* NaHgAuSe₂ (space group Pccm): r2SCAN+rVV10 Hg quadrupolar coupling constant C_Q (absolute value) 108 MHz, highest-frequency Hg NQR line 54.2 MHz, Au-site V_zz -54.6 ×10²¹ V/m², EFG asymmetry (Au) 0.01, Au quadrupolar coupling constant C_Q (absolute value) 722 MHz, highest-frequency Au NQR line 361 MHz
* Zr₄AuAs (space group P4/mcc): r2SCAN meta-GGA Au quadrupolar coupling constant C_Q (absolute value) 154 MHz, highest-frequency Au NQR line 76.9 MHz
* La₂Pd₄AuAs₃ (space group P-4m2): r2SCAN meta-GGA Au quadrupolar coupling constant C_Q (absolute value) 174 MHz, highest-frequency Au NQR line 87.1 MHz
* Rb₂AuNpO₆ (space group I4/mmm): r2SCAN meta-GGA Au quadrupolar coupling constant C_Q (absolute value) 86.6 MHz, highest-frequency Au NQR line 43.3 MHz
* LiHgPdF₆ (space group P4₂nm): r2SCAN meta-GGA Hg quadrupolar coupling constant C_Q (absolute value) 151 MHz, highest-frequency Hg NQR line 84.7 MHz
* Mg₅Pd₂AuIn₂ (space group P4/mbm): r2SCAN meta-GGA Au quadrupolar coupling constant C_Q (absolute value) 57.5 MHz, highest-frequency Au NQR line 28.7 MHz
* ScIrPtGa (space group Pmmm): r2SCAN meta-GGA Ir quadrupolar coupling constant C_Q (absolute value) 258 MHz, highest-frequency Ir NQR line 132 MHz, Pt-site V_zz 17.6 ×10²¹ V/m², EFG asymmetry (Pt) 0.53
* CrIrAl₅ (space group P4/mmm): r2SCAN meta-GGA Ir quadrupolar coupling constant C_Q (absolute value) 273 MHz, highest-frequency Ir NQR line 136 MHz
* LaIrGa₄ (space group Cmcm): r2SCAN meta-GGA Ir quadrupolar coupling constant C_Q (absolute value) 192 MHz, highest-frequency Ir NQR line 98.3 MHz
* Ba2LaMg (space group P4mm): r2SCAN meta-GGA Mg quadrupolar coupling constant C_Q (absolute value) 0.344 MHz, highest-frequency Mg NQR line 0.103 MHz
* Mg₂AuZn₆ (space group C2/m): r2SCAN meta-GGA Au quadrupolar coupling constant C_Q (absolute value) 311 MHz, highest-frequency Au NQR line 157 MHz
* Hf₄MnIr₂ (space group R-3m): r2SCAN meta-GGA Ir quadrupolar coupling constant C_Q (absolute value) 13.3 MHz, highest-frequency Ir NQR line 6.65 MHz
* SrIrF₆ (space group C2/m): r2SCAN meta-GGA Ir quadrupolar coupling constant C_Q (absolute value) 786 MHz, highest-frequency Ir NQR line 393 MHz
* Mg2Ir (space group I4/mcm): r2SCAN meta-GGA Ir quadrupolar coupling constant C_Q (absolute value) 921 MHz, highest-frequency Ir NQR line 460 MHz
* ScAuGe (space group P6₃mc): r2SCAN meta-GGA Au quadrupolar coupling constant C_Q (absolute value) 64.9 MHz, highest-frequency Au NQR line 32.5 MHz
* Zr₅TiAu₂ (space group P-4m2): r2SCAN meta-GGA Au quadrupolar coupling constant C_Q (absolute value) 21.3 MHz, highest-frequency Au NQR line 10.7 MHz
* La₂Y₆Mg (space group Pnnm): r2SCAN meta-GGA Mg quadrupolar coupling constant C_Q (absolute value) 1.94 MHz, highest-frequency Mg NQR line 0.583 MHz
* Sr8IrAu2 (space group C2/m): r2SCAN+rVV10 Au quadrupolar coupling constant C_Q (absolute value) 56.7 MHz, highest-frequency Au NQR line 28.7 MHz
* Ca₂LaPd (space group Cmcm): r2SCAN meta-GGA La quadrupolar coupling constant C_Q (absolute value) 6.04 MHz, highest-frequency La NQR line 1.29 MHz, Pd-site V_zz -13.1 ×10²¹ V/m², EFG asymmetry (Pd) 0.47, Pd quadrupolar coupling constant C_Q (absolute value) 209 MHz, highest-frequency Pd NQR line 60.2 MHz
* NiIrCu₂ (space group C2/m): r2SCAN meta-GGA Ir quadrupolar coupling constant C_Q (absolute value) 127 MHz, highest-frequency Ir NQR line 68.6 MHz
* Sr₈MgZn₂ (space group C2/m): r2SCAN meta-GGA Zn quadrupolar coupling constant C_Q (absolute value) 7.71 MHz, highest-frequency Zn NQR line 2.31 MHz
* TaNiRhIr (space group Pmmm): r2SCAN meta-GGA Ir quadrupolar coupling constant C_Q (absolute value) 240 MHz, highest-frequency Ir NQR line 123 MHz
* Sr₂Ir₃AuSb₄ (space group P-4m2): r2SCAN meta-GGA Au quadrupolar coupling constant C_Q (absolute value) 28.2 MHz, highest-frequency Au NQR line 14.1 MHz
* CuAuAl₂Se₄ (space group I-42m): r2SCAN meta-GGA Au quadrupolar coupling constant C_Q (absolute value) 72.8 MHz, highest-frequency Au NQR line 36.4 MHz
* LuOs₂Si₂ (space group I4/mmm): r2SCAN meta-GGA Os quadrupolar coupling constant C_Q (absolute value) 374 MHz, highest-frequency Os NQR line 187 MHz
* KAuThTe3 (space group Cmcm): r2SCAN+rVV10 Au quadrupolar coupling constant C_Q (absolute value) 59.7 MHz, highest-frequency Au NQR line 30.3 MHz
* Sc₂AuGa (space group P4/mmm): r2SCAN meta-GGA Au quadrupolar coupling constant C_Q (absolute value) 21.9 MHz, highest-frequency Au NQR line 11.0 MHz
* Mg₂HgCdS₄ (space group I-42m): r2SCAN meta-GGA Hg quadrupolar coupling constant C_Q (absolute value) 24.0 MHz, highest-frequency Hg NQR line 12.0 MHz
* CsHg2AlS4 (space group I222): r2SCAN+rVV10 Hg quadrupolar coupling constant C_Q (absolute value) 643 MHz, highest-frequency Hg NQR line 322 MHz
* Rb₃CaCe₃S₈ (space group R-3m): r2SCAN+rVV10 Ca quadrupolar coupling constant C_Q (absolute value) 1.29 MHz, highest-frequency Ca NQR line 0.277 MHz
* LiPr2OsO6 (space group P21/c): r2SCAN meta-GGA Os quadrupolar coupling constant C_Q (absolute value) 53.8 MHz, highest-frequency Os NQR line 30.1 MHz
* Sr₂Au₄In₅ (space group Immm): r2SCAN meta-GGA Au quadrupolar coupling constant C_Q (absolute value) 173 MHz, highest-frequency Au NQR line 87.0 MHz